First-principles data

* ordered NaTa0.5Nb0.5O3 (space group #44): DFT-PBEsol calculated band gap 2.1 eV
* RbCd2BO3Br2 (space group R32): PBEsol0 calculated band gap 4.8 eV
* magnesium metastannate (space group #11): GLLB-SC calculated band gap 5.2 eV [measured: MgSnO3 (phase not stated): optical gap = 3.38 eV (film, direct allowed, spray-deposited from 1:1 Mg:Sn solution, annealed at 500 C, Tauc plot)]
* half-Heusler TiPdGe, (110) biaxial strain, ε = +1.5%: TASK calculated band gap 0.7 eV
* Nb4AlGeC2 (space group #187): hybrid DFT (HSE06) calculated band gap 0.0 eV
* Pb2Cl5F (space group #107): vdW-DF (remark: doubtful: it relaxed to a cell whose proportions differ from the given one's by over 8%) calculated band gap 0.6 eV
* B4AlSb3As2 (space group #44), uniaxial [001] strain of +0.75%: r²SCAN+rVV10 calculated band gap 0.0 eV
* InSc2Zr (space group #123): DFT (LDA) calculated band gap 0.0 eV
* ScGaAlN3 (space group #107), at 10 GPa: hybrid DFT (HSE06) calculated band gap 1.9 eV
* V5Ir (space group #65): DFT (r2SCAN) calculated band gap 0.0 eV
* ordered Al0.25In0.75O (space group #38): evGW0@r²SCAN calculated band gap 2.7 eV
* barium tritelluride (space group #63): DFT-PBEsol calculated band gap 0.0 eV
* ZrGeO4 (space group Cmmm), at 2 GPa: r²SCAN0 calculated band gap 4.3 eV
* Ba3La4O9 (space group #155): SCAN0 calculated band gap 5.3 eV
* LiZrRuP (space group #216): MN12-SX calculated band gap 1.9 eV
* HgSiF6 (space group R-3): SCAN+rVV10 calculated band gap 3.6 eV